First-principles data

orthorhombic NbW6Mo5 [Immm], (001)-oriented surface, 20.1 Å film / r2SCAN / work function φ: 4.68 eV
tetragonal Sc5As4S [I4/m], (110)-oriented surface, 12.0 Å film / HISS / work function φ: 3.74 eV
triclinic Pd8SnAs2 [P-1], (100)-oriented surface, 4.5 Å film / r2SCAN / work function φ: 4.70 eV
Mn3Ir [Pm-3m], (111) surface, 8.2 Å film / HISS (remark: doubtful: the run may have ended in a false, metastable or unconverged electronic or spin state) / work function φ: 5.14 eV
trigonal LaScPd2Ga2 [P-3m1], (10-10)-oriented surface, 15.4 Å film / HSE03+SOC / work function φ: 4.20 eV
hexagonal Zr3IrNi2Zn3 [P-62m], (10-10)-oriented surface, 6.1 Å film / LDA / work function φ: 3.48 eV
orthorhombic KInSe [Cmcm], (100)-oriented surface, 12.1 Å film / optB88-vdW (remark: doubtful) / work function φ: 3.14 eV
tetragonal TiCoAgAl [P4mm], (110)-oriented surface, 12.1 Å film / r2SCAN / work function φ: 4.26 eV
MgHfZn, (100) film, about 8 Å thick, with In for the outermost Mg / HSE06 (remark: doubtful: this k-mesh is coarse for a metal) / work function φ: 4.02 eV
tetragonal HfAg4Zn5 [P4/mmm], (110)-oriented surface, 8.7 Å film / r²SCAN+D3(BJ)-ATM / work function φ: 4.39 eV
Ni3Fe [P4/mmm], (110) surface, 5.2 Å film / PBEsol / work function φ: 4.91 eV
orthorhombic TiRh2 [Pnma], (100)-oriented surface, 10.5 Å film / r²SCAN-L / work function φ: 4.16 eV
Hf4RhPd [Cmmm], (100) surface, 9.2 Å film / PBEsol / work function φ: 4.03 eV
monoclinic Ba3Zn4Ge2 [C2/m], (010)-oriented surface, 8.8 Å film / r²SCAN+SOC / work function φ: 2.60 eV
monoclinic BaMg3Ga2 [C2/m], (110)-oriented surface, 8.8 Å film / MS1 / work function φ: 2.96 eV
monoclinic Pd4CuSn [C2/m], (010)-oriented surface, 17.2 Å film / PBEsol / work function φ: 4.62 eV